Calculated properties

InAlP$_2$ (P-4m2) with a substitutional Cd concentration of 3.4×10²⁰/cm³ (3.12% of Al lattice sites), ordered alloy, periodic array of neutral dopants, at the undoped r2SCAN lattice, site symmetry -42m by r²SCAN (remark: not checked against measurements) → average first-shell distance around cadmium 2.539 angstrom, Cd off-center displacement 0.00 angstrom, mean undoped-host bond length at the substitution site 2.389 angstrom
GaP:Cd (F-43m, [Cd] = 1.5×10²¹ cm⁻³, 6.25% of the Ga sublattice), periodic array of neutral dopants, at the undoped r2SCAN lattice, site symmetry -43m by r²SCAN (remark: not checked against measurements) → average first-shell distance around cadmium 2.488 angstrom, Cd off-center displacement 0.00 angstrom, mean undoped-host bond length at the substitution site 2.361 angstrom
GaSb:Cd (F-43m, [Cd] = 1.1×10²¹ cm⁻³, 6.25% of the Ga sublattice), periodic array of neutral dopants, at the undoped r2SCAN+rVV10 lattice, site symmetry -43m by r²SCAN (remark: not checked against measurements) → average first-shell distance around cadmium 2.735 angstrom, Cd off-center displacement 0.00 angstrom, mean undoped-host bond length at the substitution site 2.643 angstrom